First-principles data

congolite (iron chlorine boracite), neutral boron vacancy (site 2 of 3), 48-atom cell by HSE06 (remark: doubtful) → calculated widest gap near the Fermi level 0.757 eV
orthorhombic Pt2CoFeO6 in Cmmm by r²SCAN-L (remark: doubtful: it includes the strain energy of another functional's geometry) → energy of mixing from CoPtO3 and FePtO3 in the Cmmm structure -13.17 meV/atom
VTiCN in R3m, neutral C vacancy (next to 6 V), 32-atom cell by HSE06 → density of states within about 0.4 eV of the Fermi level 0.322 states/eV per atom
L12 FeNi3 in Pm-3m by r2SCAN → bulk modulus 210 GPa
orthorhombic zinc selenite in Pnma, phosphorus-on-oxygen substitution (1-fold site), 4.17% P by r²SCAN+D4 → calculated widest gap near the Fermi level 1.543 eV, calculated gap between filled and empty levels 1.188 eV
monoclinic MoTiSi4 in C2/m by r2SCAN → density of states within about 0.4 eV of the Fermi level 0.430 states/eV per atom
monoclinic CrMo4V8 (100) in C2/m, 8.5 Å film by r2SCAN → work function 3.9 eV
orthorhombic Pd3W (100) in Pmmn, 9.0 Å film by HSE06 (remark: doubtful: it includes the strain energy of another functional's geometry) → surface energy 2.0 J/m²
hexagonal Au2Sr2PAs in P-6m2, neutral antisite gold on the arsenic sublattice, 24-atom cell, from the pure elements by SCAN+rVV10 → defect formation energy 1.3 eV
cubic Ga2Ti6C in Fm-3m by r2SCAN (remark: doubtful) → volume 15 Å³ per atom
HoSF in P4/nmm, (100) surface, 3.7 Å film by PBEsol → electron affinity 5.8 eV
monoclinic Ca2RhGeSn in C2/m by r2SCAN → energy of formation -0.8 eV per atom
CmO2 in Fm-3m by LDA+U → largest spin moment on one atom 6.060 μB
In3Se4, neutral selenium vacancy (6-fold site) in a sheet, 28-atom cell, In-rich by SCAN+rVV10 (remark: doubtful: it includes the strain energy of another functional's geometry) → defect formation energy 1.1 eV
MgGa2SnN4 in I-42m, Pb substituting for Sn, 1 in 4 by HSE06 → calculated widest gap near the Fermi level 2.165 eV, calculated gap between filled and empty levels 2.165 eV
Cs2IrClBr5 in I4mm, (100) surface, 11.0 Å film by r²SCAN+D3(BJ)-ATM (remark: doubtful: the gap is so narrow that the bands may be crossed or inverted) → calculated band gap 0.1 eV
orthorhombic PtOF2 in Pca21, two-dimensional structure, 1 layer by HSE06+D3 → mean distance to the nearest neighbour 1.930 Å, height between the outermost atoms 5.727 Å, lattice constant a 4.900 Å, lattice constant b 4.948 Å
orthorhombic U4B3C5 in Pmm2 by optB86b-vdW → density of states within about 0.4 eV of the Fermi level 1.188 states/eV per atom
tetragonal SnCo2Fe4Si in P-4m2, copper-on-iron substitution (13-fold site), 1 in 16 by PBEsol → substitution energy 0.6 eV
cubic IrMoZrHf (110) in F-43m, 9.2 Å film by HSE06 (remark: doubtful: it includes the strain energy of another functional's geometry) → surface energy 2.5 J/m²
ZrVI6 in P-31m by rVV10 (remark: not the ground state) → largest spin moment on one atom 2.537 μB
Ga3BAs4 in P1 by r2SCAN → lattice constant a 3.842 Å, lattice constant b 6.666 Å, lattice constant c 6.706 Å
trigonal Au4Y2Mg3 (10-10) in P-3m1, 4.1 Å film by r²SCAN+D3(BJ) → density of states within about 0.2 eV of the Fermi level 0.533 states/eV per atom
orthorhombic Ti2N2O in Cmc21 by LDA → mean electron mass 0.92 electron masses
PdAgO3 in Cmmm, neutral O vacancy (3-fold site), 30-atom cell, from the pure elements by PBEsol → defect formation energy 1.5 eV
Ca2GaAl in Cmcm, Pb substituting for Ga, 1 in 8 by HISS → density of states within about 0.4 eV of the Fermi level 0.443 states/eV per atom
Zr6CI12 in R-3 by revPBE0 (remark: doubtful) → calculated widest gap near the Fermi level 1.416 eV
monoclinic Sr5S4Se (100) in C2/m, 12.3 Å film by r²SCAN+D3(BJ)-ATM → ionization potential 3.5 eV
tetragonal Ag2Au9Pd in P4/mmm, neutral silver vacancy, 24-atom cell by PBEsol → density of states within about 0.4 eV of the Fermi level 0.316 states/eV per atom
ReMoTaS6, neutral sulfur vacancy (next to 1 Re and 2 Ta) in a sheet, 27-atom cell by PBEsol → ionization potential 5.6 eV
hexagonal CsPo in P63/mmc by PET-MAD-S 1.6 (machine-learned potential) → energy of formation -1.0 eV per atom
trigonal Al3Cu2 in P-3m1, tantalum-on-copper substitution, 1 in 18 by HISS → density of states within about 0.4 eV of the Fermi level 0.212 states/eV per atom